DFT results

Zn2PbCs2S4 (C2/m), (010) slab, slab thickness = 8.1 Å | DFT (r2SCAN) | ionization potential (IP): 4.27 eV
ZrCu2S3, neutral S vacancy (next to 2 Cu and 2 Zr) in a sheet, 36-atom simulation cell | DFT (r2SCAN) (remark: doubtful) | ionization potential (IP): 5.40 eV
In7GaSe8 (Cm), sheet, 1 layer | HSE12s+SOC (remark: doubtful) | ionization potential (IP): 6.42 eV
ZnCd3MgTe5 (R3m), (11-20) slab, slab thickness = 9.0 Å | DFT (PBEsol) | ionization potential (IP): 5.39 eV
Cd2KCsSb2 (P-3m1), (11-20) slab, slab thickness = 4.8 Å | TASK | ionization potential (IP): 2.69 eV
V2Pt3S3Se7, sheet | GAM (remark: doubtful) | ionization potential (IP): 5.04 eV
ScYO4 (Cm), (010) slab, slab thickness = 3.5 Å | hybrid DFT (HSE06) | ionization potential (IP): 5.83 eV
Zn3HgSTe3 (Amm2), (010) slab, slab thickness = 21.2 Å | hybrid DFT (HSE06) | ionization potential (IP): 5.71 eV
YAlCO (R-3m), (11-20) surface, 5.2 Å film | DFT-LDA | ionization potential (IP): 3.60 eV
TlI3 (thallium(I) triiodide) (Pnma), (001) slab, slab thickness = 19.1 Å | WC | ionization potential (IP): 5.92 eV
Mo2S3Te (P2/m), sheet, 3 layers | HSE06+D3 (remark: doubtful) | ionization potential (IP): 5.86 eV
LaScO3 (lanthanum scandium oxide) (P-6m2), (11-20) slab, slab thickness = 14.8 Å | mBEEF | ionization potential (IP): 5.26 eV
ZnMg2O3 (Ama2), (010) slab, slab thickness = 4.0 Å | r2SCAN+D3(BJ)-ATM | ionization potential (IP): 5.81 eV
FrOsF6 (R-3), (11-20) surface, 4.0 Å film | DFT (r2SCAN) | ionization potential (IP): 7.07 eV
AsP3 (Cm), sheet, 4 layers | MVS (remark: doubtful) | ionization potential (IP): 5.72 eV
NaF3 (R-3m), (11-20) slab, slab thickness = 7.4 Å | DFT (r2SCAN) | ionization potential (IP): 8.48 eV